Calculated properties

HSE predicts that Dy3Ga5O12 (Ia-3d) (remark: 4f levels left out) has a calculated minimum direct band gap of 5.29 eV.
HSE predicts that AgMoAsO6 (P-31c) has a calculated minimum direct band gap of 1.27 eV, a calculated E_gap with SO coupling of 0.99 eV and a calculated smallest direct gap including spin–orbit coupling (SOC) of 1.23 eV.
HSE predicts that monoclinic Rb2AgAu3I8 (C2/c, monoclinic) has a calculated minimum direct band gap of 1.15 eV, a calculated E_gap with SO coupling of 1.11 eV and a calculated smallest direct gap including spin–orbit coupling (SOC) of 1.11 eV.
HSE predicts that monoclinic CaY2Se4 (P2/m, monoclinic) has a calculated minimum direct band gap of 1.93 eV, a calculated E_gap with SO coupling of 1.80 eV and a calculated smallest direct gap including spin–orbit coupling (SOC) of 1.80 eV.